Calculated properties

PET-OMat-S (machine-learned potential) run on Co3Pd3Sb2 [P4mm] finished: C44 = 54.03 GPa